DFT results

Within r²SCAN, Hf2Rh3Pd3 (space group No. 47) (remark: metallic, and in good metals electrons carry most of the heat) is found to have a Pugh's ratio B/G of 2.12, a longitudinal sound velocity of 5.11 km s⁻¹, a transverse acoustic velocity of 2.75 km s⁻¹, a v_m of 3.07 km s⁻¹, a Debye temperature θ_D of 368 K and a minimum phonon thermal conductivity of 0.95 W/mK.